Q: What does HSE give for a (010)-oriented surface of Cs₂NaO₄V (P2₁/m) (6.1 Å slab)?
A: The calculated minimum direct band gap is 4.693 eV.

Task: estimate the HSE result for a (010) film of FrLi2As (about 14 Å thick (on the ordered crystal's own axes), with In for the outermost Li).
Answer: calculated minimum direct band gap 1.605 eV

Q: What does r2SCAN+D3(BJ)-ATM+SOC give for Cd₂HgS₃ (Cmc2₁)?
A: The average volume per atom is 25 Å³ per atom.

Q: What does GGA-PBEsol give for CuGa₂InO₄ (P6̄m2)?
A: The lowest ω_opt(Γ) (< 0 if imaginary) is 47.76 1/cm.

Q: What does PBEsol+DMFT give for a neutral silver-on-iron antisite defect (AgFe) in AgCuFe₂O₄ (P6̄m2) (32 atoms/cell)?
A: The largest screened d-shell local moment in the paramagnetic phase is 4.729 μ_B and the maximum instantaneous local moment of a d shell is 4.755 μ_B.

Measurements on O2Zr (phase not stated) find a refractive index of 2.19 (average index).
Q: What does HSE give for orthorhombic-II O₂Zr?
A: The optical absorption threshold at 10 per micron is 5.955 eV, the optical reflectance for 589 nm light is 15.87 %, the index of refraction at 589 nm is 2.324, the imaginary refractive index (589 nm) is 0.000, the index of refraction at 193 nm is 3.270 and the imaginary refractive index (193 nm) is 0.409.

Q: What does HSE give for AlOZr₆ (R3̄)?
A: The mean density of states in a window of roughly ±0.4 eV centred on EF is 0.635 states/eV per atom.

Task: estimate the GGA-PBEsol result for a (100)-oriented surface of AgSr₈ (I4/mmm) (20.5 Å slab).
Answer: work function Φ 2.6 eV